{"formula": "AlCu2IrSc4", "sg": "R-3m", "xc": "r²SCAN", "reflectance (λ = 450 nm) [%]": 45, "reflectance (λ = 550 nm) [%]": 46, "reflectance (λ = 633 nm) [%]": 49, "reflectance (λ = 650 nm) [%]": 49}
{"formula": "Sc4SeTe4", "sg": "C2/m", "xc": "r²SCAN+rVV10", "reflectance (λ = 450 nm) [%]": 30, "reflectance (λ = 550 nm) [%]": 34, "reflectance (λ = 633 nm) [%]": 31, "reflectance (λ = 650 nm) [%]": 31}
{"formula": "PdZn2Zr", "sg": "Pmmn", "xc": "r²SCAN", "reflectance (λ = 450 nm) [%]": 49, "reflectance (λ = 550 nm) [%]": 51, "reflectance (λ = 633 nm) [%]": 53, "reflectance (λ = 650 nm) [%]": 52}
{"formula": "GeNb5Ru6", "sg": "Immm", "xc": "r²SCAN", "reflectance (λ = 450 nm) [%]": 59, "reflectance (λ = 550 nm) [%]": 58, "reflectance (λ = 633 nm) [%]": 59, "reflectance (λ = 650 nm) [%]": 59}
{"formula": "Y3ScAg4", "sg": "P4/mmm", "xc": "r²SCAN", "reflectance (λ = 450 nm) [%]": 35, "reflectance (λ = 550 nm) [%]": 38, "reflectance (λ = 633 nm) [%]": 51, "reflectance (λ = 650 nm) [%]": 53}
{"formula": "Au2K3", "sg": "Immm", "xc": "r²SCAN", "reflectance (λ = 450 nm) [%]": 25, "reflectance (λ = 550 nm) [%]": 17, "reflectance (λ = 633 nm) [%]": 27, "reflectance (λ = 650 nm) [%]": 30}
{"formula": "La8P3OSe4", "sg": "R-3m", "xc": "r²SCAN+rVV10", "reflectance (λ = 450 nm) [%]": 24, "reflectance (λ = 550 nm) [%]": 16, "reflectance (λ = 633 nm) [%]": 8, "reflectance (λ = 650 nm) [%]": 8}
{"formula": "AgGe4Pd3Sr2", "sg": "P-4m2", "xc": "r²SCAN", "reflectance (λ = 450 nm) [%]": 49, "reflectance (λ = 550 nm) [%]": 66, "reflectance (λ = 633 nm) [%]": 70, "reflectance (λ = 650 nm) [%]": 71}